Calculated properties

According to transition-state theory on r2SCAN+rVV10, the reaction O-H* + SiH3Cl → O-SiH3* + HCl on methylated amorphous SiO2 (a model of SiOCH), with 2.8 Si-CH3 and 1.4 OH per nm² (1.45 nm² cell, gas at 10 Pa) (remark: this method missed its lab check on sticking probabilities; one patch of a glass that a learned potential made; the slab may have a lower form) has a Arrhenius activation energy of the reaction from the adsorbed state (250 °C) of 1.00 eV, a log10 of the prefactor of the reaction from the adsorbed state in s⁻¹ (250 °C) of 11.5, a log10 of the rate constant of the reaction from the adsorbed state in s⁻¹ (250 °C) of 1.8, a log10 of the reverse rate constant in s⁻¹ (250 °C) of 0.9 and a log10 of the reaction probability per collision (250 °C) of -10.4.